Task: estimate the PBE0-D3(BJ) on r²SCAN+rVV10 geometries result for the reaction Si-O + H2 → Si-H + H-O of one molecule with one Si-O bond in non-crystalline Al$_{2}$SiO$_{5}$ (for cleavage of one typical Si–O bond of length 1.64 Å, Si center bound to 4 O, departing O bound to 1 Si and 2 Al, angles at O of 128° and 132° to the bond) (remark: the same calculation in r2SCAN+rVV10 missed its lab check on reaction energies; a learned potential made the glass; other bonds change too; the search is unsure in glasses with a metal).
Answer: reaction energy relative to the gas-phase molecule and the pristine glass (negative = exothermic) 1.35 eV

Q: What does r²SCAN give for Si diffusing by the vacancy mechanism in Ni$_{2}$Al$_{3}$ (P$\bar{3}$m1) (substitutional on the Al site, paired with V_Al)?
A: The net atomic charge of Si from Bader analysis, lowest-energy state is -0.18 e, the magnetic moment of Si in the lowest-energy state is 0 μ_B, the ΔV$_{rel}$ (ground state) is -8.3 Å3, the nearest silicon-nickel separation in the lowest-energy state is 2.36 Å and the nearest silicon-aluminum separation in the lowest-energy state is 2.71 Å.

Q: What does r²SCAN give for an O atom (bonded to 3 In and 1 Ga; 3.89 Å from the defect) at interstitial H (charge +1; as a hydroxyl; nearest metals Ga at 2.2 Å, Ga at 2.5 Å, In at 2.7 Å, In at 2.8 Å and Ga at 2.8 Å) in amorphous In-Ga oxide (In:Ga = 2:1) (remark: not checked against measurements; a learned potential made the glass; without the cell's charged background, about 0.2 eV higher per unit of positive charge; with the core hole its sign may differ)?
A: The initial-state chemical shift of the O 1s binding energy from its mean in the defect-free film is 0.22 eV and the defect-induced initial-state shift in the O 1s binding energy of the same atom is 0.05 eV.

Q: What does DD-RSH-CAM give for a substitutional Nb impurity at the Y site (Nb$_\text{Y}$) in YAG (Y$_{3}$Al$_{5}$O$_{12}$) (remark: the carriers may be the host's own; a charge may not be stable)?
A: The lowest value of q among the stable charge states is -1 e.

Q: What does r²SCAN+rVV10 give for the band of the antisymmetric Ge-H stretch of GeH3 bonded to Si (2 modes per cell) at the reacting site after the step Ge2H6(g) → GeH3* + GeH3* (at two top atoms that face each other across a trough (bare Si and bare Si)) on H/Si(110) (H-capped everywhere but the reacting site) (in-plane cell area of 1.3 nm²) (remark: the product may have lower forms)?
A: The lowest harmonic frequency in the band is 2163 cm-1 and the upper end of the band's harmonic frequency range is 2169 cm-1.

Task: estimate the rev-vdW-DF2 result for an ordered monolayer of the carboxylic acid C19H38O2 (R-COOH → RCOO* + ½ H2, R = octadecyl) on pristine Nb(110) (4.34 molecules/nm², 1 per cell) (remark: this kind of calculation missed its lab check; such tilts were far too large; a carboxylate has bent over, and binds through its carbon too).
Answer: chain tilt with respect to the substrate normal 37 degrees

Task: estimate the harmonic transition-state theory on optB88-vdW//rev-vdW-DF2 result for the reaction Rh(EtCp)(CO)2* → Rh(EtCp)(CO)* + CO* on Rh(111) precovered with 5.7 NH per nm² (in-plane cell area 1.57 nm²) (remark: the same calculation in rev-vdW-DF2 missed its lab check on clean surfaces' barriers; may be too fast, as any rise to the separated fragments isn't counted).
Answer: log10 k$_{f}$(200 °C) in s⁻¹ 11.0, log10 k$_{f}$(300 °C) in s⁻¹ 11.3, log10 k$_{f}$(400 °C) in s⁻¹ 11.6 and log10 of the reactive sticking coefficient at 300 °C, neglecting site blocking by the layer 0.0

Q: What does r²SCAN+rVV10 give for Br-substituted rutile SnO$_{2}$(110) (initially bare, 7.0 O/nm² replaced, 2 Br per O) (surface area of 1.29 nm² per cell) (remark: a rebuilt layer, which a real surface needn't reach; sensitive to the slab's thickness)?
A: The mean QTAIM (Bader) atomic charge in the starting surface, surface Sn subsequently bonded to 1 added Br is 2.56 e, the mean atoms-in-molecules (AIM) Bader charge after the modification for surface Sn having 1 added Br in its coordination shell is 2.43 e, the d$_{bb}$(Sn–O), mean over intact back bonds, before modification, surface Sn bonded to 1 added Br is 2.063 Å and the mean Sn–O back-bond length after modification, intact back bonds of surface Sn bonded to 1 added Br is 2.030 Å.

Q: What does RPBE give for PH$_{3}$ adsorbed on Co(0001) precovered with 1 ML H in fcc hollows (1.19 intact molecules per nm²) (remark: not checked against measurements)?
A: The adsorption energy, defined as E(adsorbate/surface) − E(surface) − E(free adsorbate) is 0.23 eV.

Q: What does LAK on r²SCAN geometries give for an O atom (bonded to 2 In and 1 Ga; to 1 In and 2 Ga without the defect; 2.44 Å from the defect) at interstitial H (charge +1; as a hydroxyl; nearest metals Zn at 2.3 Å, Zn at 2.5 Å, In at 2.6 Å, In at 2.8 Å and In at 2.8 Å) in amorphous In-Ga-Zn-O (In:Ga:Zn = 3:1:1) (remark: such values missed their lab check; a learned potential made the glass; includes a lasting rearrangement of the glass)?
A: The C_Q (e²qQ/h) of ¹⁷O is 5.33 MHz.

Task: estimate the r²SCAN+rVV10 result for Hf(NMe2)4 adsorbed on bare tetragonal SrTiO3(001), SrO-ended (coverage 0.83 per nm², intact) (remark: the real surface's reconstruction is left out).
Answer: maximum adsorption-induced C–N bond length change 0.011 Å

Q: What does DD-PBE0 + transition-state theory with r²SCAN prefactors give for an interstitial N2 molecule in amorphous In2O3 (mean over sites beside voids) (remark: a learned potential made the glass; not checked against measurements; a lower hop is often missed; one hop doesn't show how mobile it is)?
A: The lg of the lowest-barrier N$_{2}$ hop rate in s⁻¹ at 100 °C and charge 0 is -7.2, the lg of the lowest-barrier N$_{2}$ hop rate in s⁻¹ at 250 °C and charge 0 is -1.6 and the lg of the lowest-barrier N$_{2}$ hop rate in s⁻¹ at 400 °C and charge 0 is 1.5.